With vdW-DF2, we obtain for TiZr3P2Te4 (space group Pm) an enthalpy of formation of -1.0 eV atom⁻¹.
Calculations on InGaBAlAs4 (space group Pm) with r²SCAN yield an enthalpy of formation of -0.2 eV atom⁻¹.
Calculations on MnAl2Pd9 (space group P-3m1) with r²SCAN yield an enthalpy of formation of -0.5 eV atom⁻¹.
Calculations on Mo3Ti3Si4 (space group Amm2) with GGA-PBEsol yield an enthalpy of formation of -0.7 eV atom⁻¹.
With r2SCAN+rVV10, we obtain for ZrSn3Se8 (space group P-3m1) an enthalpy of formation of -0.7 eV atom⁻¹.
Calculations on Ca3Mg (space group Pm-3m) with r2SCAN+SOC yield an enthalpy of formation of 0.0 eV atom⁻¹.
Calculations on K3H2Br (space group P-3m1) with SevenNet-0 (machine-learned potential) yield an enthalpy of formation of -0.7 eV atom⁻¹.
Calculations on MoW2S4Se2 (space group P-6m2) with r2SCAN+D3(BJ) yield an enthalpy of formation of -0.9 eV atom⁻¹.
Calculations on Cd3BeTe2Se2 (space group Cmm2) with MACE-MPA-0+D3(BJ) (machine-learned potential) yield an enthalpy of formation of -0.4 eV atom⁻¹.
With LDA, we obtain for Pb5Se4Te (space group I4/mmm) (remark: doubtful: it includes the strain energy of another functional's geometry) an enthalpy of formation of -0.5 eV atom⁻¹.
Calculations on Zn2Ga3InO8 (space group R-3m) with r²SCAN yield an enthalpy of formation of -1.9 eV atom⁻¹.
With HSE06, we obtain for BaAg2GaSn (space group Imm2) (remark: doubtful: it includes the strain energy of another functional's geometry) an enthalpy of formation of -0.4 eV atom⁻¹.